- yttrium zirconium antimonide (Y5ZrSb6) in C2/m, (0 1 0) facet, slab thickness = 6.4 Å: rev-vdW-DF2 near-Fermi-level density of states (DOS, window half-width ≈ 0.2 eV) 0.657 states/eV per atom
- Fe-Cu-Al compound Fe2CuAl3, (110) film, thickness t ≈ 8 Å: hybrid DFT (HSE06) near-Fermi-level density of states (DOS, window half-width ≈ 0.2 eV) 0.210 states/eV per atom, electron spin polarization in an energy window around EF 9.89 %, maximum site-projected spin moment 2.862 Bohr magnetons
- Ti2Pt2S5O3 in Cm: DFT (r2SCAN) near-Fermi-level density of states (DOS, window half-width ≈ 0.4 eV) 0.152 states/eV per atom
- Fr2NiO2 in I4/mmm, Cl substituting for O, 1 in 10: r²SCAN+rVV10 net spin magnetization integrated over the cell 9 Bohr magnetons, maximum site-projected spin moment 1.302 Bohr magnetons